BEEF-vdW run on yttrium scandium selenide (YScSe2) (#160) finished: density of states within about 0.2 eV of the Fermi level = 0.345 states/eV per atom, mean Fermi velocity = 2.732 10⁵ m/s
r2SCAN meta-GGA run on lanthanum copper phosphide (LaCu2P2) (#164), (10-11) surface, t_film = 12.1 Å finished: density of states within about 0.2 eV of the Fermi level = 0.672 states/eV per atom
WC run on PdCu4Zn5 intermetallic, slab model of the (110) surface, around 8 angstroms thick, outermost zinc swapped out for cadmium (remark: doubtful) finished: density of states within about 0.2 eV of the Fermi level = 0.373 states/eV per atom
GGA-PBEsol run on rock-salt AmP(001) surface, t_film = 11.3 Å (remark: doubtful) finished: density of states within about 0.2 eV of the Fermi level = 1.536 states/eV per atom
r2SCAN+D3(BJ)-ATM run on calcium yttrium sulfide (CaYS2) (#194) finished: density of states within about 0.2 eV of the Fermi level = 0.333 states/eV per atom
HSE12 run on IrCuZnGa intermetallic (#119) finished: density of states within about 0.2 eV of the Fermi level = 0.216 states/eV per atom, mean Fermi velocity = 9.846 10⁵ m/s
r2SCAN+SOC run on MgLaCuGa2 (I-4m2), (100) surface, 4.3 Å film finished: density of states within about 0.2 eV of the Fermi level = 0.764 states/eV per atom
GGA-PBEsol run on strontium palladium silver silicide (SrPdAgSi2) (#119) finished: density of states within about 0.2 eV of the Fermi level = 0.434 states/eV per atom, shear modulus (Hill average) = 47.24 GPa, Young's modulus (Hill average) = 122.1 GPa, elastic constant C11 = 159.6 GPa, elastic constant C12 = 47.62 GPa, elastic constant C13 = 77.78 GPa
GGA-PBEsol run on TaNbCN(11-20) surface (#156), t_film = 6.0 Å finished: density of states within about 0.2 eV of the Fermi level = 0.664 states/eV per atom
DFT-LDA run on FeCoNi2 intermetallic (#164), (10-10) surface, t_film = 8.5 Å finished: density of states within about 0.2 eV of the Fermi level = 1.144 states/eV per atom, spin polarisation near the Fermi level = -69.57 %, largest spin moment on one atom = 2.725 μB
HSE06 hybrid DFT run on potassium titanium sulfide (KTiS2) (#160), (11-20) surface, t_film = 5.3 Å finished: density of states within about 0.2 eV of the Fermi level = 0.184 states/eV per atom
r2SCAN meta-GGA run on CrCo4 intermetallic (#87), (110) surface, t_film = 3.9 Å finished: density of states within about 0.2 eV of the Fermi level = 0.815 states/eV per atom, spin polarisation near the Fermi level = 1.33 %, largest spin moment on one atom = 2.307 μB
GGA-PBEsol run on Ni3Al intermetallic (#59) finished: density of states within about 0.2 eV of the Fermi level = 1.235 states/eV per atom
r2SCAN meta-GGA run on Sc5SiSe4(100) surface (#87), t_film = 12.8 Å finished: density of states within about 0.2 eV of the Fermi level = 0.556 states/eV per atom
AM05 run on Au2Cu intermetallic (#139), (001) surface, t_film = 5.5 Å finished: density of states within about 0.2 eV of the Fermi level = 0.276 states/eV per atom
DFT-LDA run on face-centered cubic Pt(311) surface, t_film = 3.5 Å finished: density of states within about 0.2 eV of the Fermi level = 1.863 states/eV per atom
HSE06 hybrid DFT run on TiTa2 intermetallic (#139), (110) surface, t_film = 7.0 Å finished: density of states within about 0.2 eV of the Fermi level = 1.071 states/eV per atom
rev-vdW-DF2 run on SrY4In5 (P4/mmm), (110) surface, 10.6 Å film finished: density of states within about 0.2 eV of the Fermi level = 0.741 states/eV per atom
GGA-PBEsol run on La2Rh2In3 (C2/m), (100) surface, 9.4 Å film finished: density of states within about 0.2 eV of the Fermi level = 0.796 states/eV per atom
BEEF-vdW run on IrNiSn4 intermetallic (#123), (101) surface, t_film = 10.9 Å finished: density of states within about 0.2 eV of the Fermi level = 0.348 states/eV per atom
HSE06 hybrid DFT run on ScNi2B2C, slab model of the (100) surface, film thickness ~8 Å, plane indexed on the ordered lattice, Pd replacing the outermost Ni atoms finished: density of states within about 0.2 eV of the Fermi level = 0.398 states/eV per atom
r2SCAN+SOC run on CeRu2P2 (I4/mmm) finished: density of states within about 0.2 eV of the Fermi level = 0.862 states/eV per atom
HISS run on ZrCu3 intermetallic (#194), (0001) surface, t_film = 6.3 Å finished: density of states within about 0.2 eV of the Fermi level = 0.752 states/eV per atom
r2SCAN+D4+SOC run on La3Cu2Zn intermetallic (#123) finished: density of states within about 0.2 eV of the Fermi level = 0.876 states/eV per atom
HSE06 hybrid DFT run on Mg3Sc4Cu (P4/mmm), (110) surface, 9.2 Å film (remark: doubtful) finished: density of states within about 0.2 eV of the Fermi level = 0.851 states/eV per atom
TM run on Ti2Mo intermetallic (#139), (001) surface, t_film = 4.7 Å finished: density of states within about 0.2 eV of the Fermi level = 1.412 states/eV per atom
r2SCAN meta-GGA run on francium tungsten bromide (Fr2WBr6) (#225), (111) surface, t_film = 12.3 Å finished: density of states within about 0.2 eV of the Fermi level = 1.513 states/eV per atom
WC run on La4RhPd intermetallic (#124), (101) surface, t_film = 7.1 Å finished: density of states within about 0.2 eV of the Fermi level = 1.290 states/eV per atom
rVV10 run on TaSn4S5Se5 (#8), two-dimensional crystal, 2-layer-thick film finished: density of states within about 0.2 eV of the Fermi level = 0.138 states/eV per atom
GGA-PBEsol run on yttrium manganese iron silicide (YMnFeSi2) (#119), (100) surface, t_film = 3.8 Å finished: density of states within about 0.2 eV of the Fermi level = 0.957 states/eV per atom, spin polarisation near the Fermi level = -30.60 %, largest spin moment on one atom = 2.975 μB
r2SCAN meta-GGA run on Ni3Te2Se4 (C2/m) finished: density of states within about 0.2 eV of the Fermi level = 0.548 states/eV per atom
GGA-PBEsol run on Ba2Bi intermetallic (#139), (100) surface, t_film = 10.4 Å finished: density of states within about 0.2 eV of the Fermi level = 0.719 states/eV per atom